DFT results

At the an independent-particle absorption spectrum (r2SCAN+U) level, ScCuLa2O6 in P21/c shows a photovoltaic efficiency limit for an absorber thickness of 100 nm of 27.0 %.
At the an independent-particle absorption spectrum (r2SCAN+U) level, CuBaO2 in Cmcm shows a photovoltaic efficiency limit for an absorber thickness of 100 nm of 24.3 %.
At the an independent-particle absorption spectrum (r2SCAN+U) level, WCuBa2O6 in I4/mmm shows a photovoltaic efficiency limit for an absorber thickness of 100 nm of 12.8 %.